Crystal, Symmetry, System, Functional, Remark, Result
MoPtGa, "Cmmm, No. 65", -, optB88-vdW, doubtful: it includes the strain energy of another functional's geometry, formation enthalpy -0.19 eV per atom
LiZrPtGa, F-43m, -, hybrid DFT (HSE06), -, calculated smallest valence-to-conduction band gap at the same k-point 2.370 eV; directionally averaged hole effective mass (harmonic mean) 0.675 m_0; median optical transition energy 3.868 eV
selenium trioxide (SeO3), "P-421c, No. 114", under 2 GPa, evGW0@r2SCAN, -, calculated VBM–CBM gap 5.68 eV
FeMn2S4, "C2/m, No. 12", -, SevenNet-l3i5 (machine-learned potential), -, incompressibility 99 GPa
CrCo2, Pnma, -, DFT (r2SCAN), -, elastic Debye temperature θ_D 624.5 K
TaNbAu8Ag2, "P4/mmm, No. 123", "+1.5% strain along [001], no Poisson relaxation", DFT (PBEsol), doubtful, strain energy per atom 2.150 meV/atom
ZnTe, P6422, -2.4% biaxial strain in the (11-20) plane, PET-MAD-S 1.6 (machine-learned potential), -, strain energy per atom 10.17 meV/atom; mean biaxial stress (tension positive) -2.634 GPa
silver antimony telluride (AgSbTe2), "Cmmm, No. 65", -, hybrid DFT (HSE06), doubtful, Fermi velocity averaged over the Fermi surface 9.237 10⁵ m/s